C4Hf6N3Nb (space group Cm), neutral N_C (site 1 of 4), 42-atom host supercell by DFT (PBEsol) => electronic density of states near the Fermi level (within about 0.4 eV) 0.222 states/eV per atom
AcLaS4 (space group Cm), (010) facet, 12.9 Å slab by DFT (r2SCAN) => specific surface energy 0.6 J/m^2
NiO6V2 (space group C2/c), neutral O_i, 36-atom host supercell by DFT-LDA => total spin magnetic moment of the cell 8 μB, largest single-site spin moment (m_max) 1.517 μB
In5NP2Sb2 (space group R3m), (11-20) facet, 8.4 Å slab by HSEsol (remark: doubtful: this k-mesh is coarse for a metal) => VBM depth below vacuum 5.3 eV
FeIr2Nb (space group P4/mmm), neutral Fe_Ir, 32-atom host supercell by PBEsol+DMFT => maximum long-time d-shell magnetic moment in the paramagnetic phase 1.396 μB, max. instantaneous d moment 2.196 μB
BaSrCu2Si2 (space group P-3m1) by hybrid DFT (HSE06) (remark: doubtful: it includes the strain energy of another functional's geometry) => ΔHf -0.3 eV/atom
Zr2Co2Al (space group P4/mbm), (100) surface, 3.4 Å film by DFT (r2SCAN) => average nearest-neighbor distance 2.352 angstrom, slab thickness between the outermost nuclei 2.397 angstrom, minimum interatomic distance 2.342 angstrom
CdGa2InZn2 (space group P4mm) by hybrid DFT (HSE06) (remark: doubtful: it includes the strain energy of another functional's geometry) => ΔE_mix vs. P4/nmm ZnInGa and P4/nmm ZnCdGa 3.906 meV per atom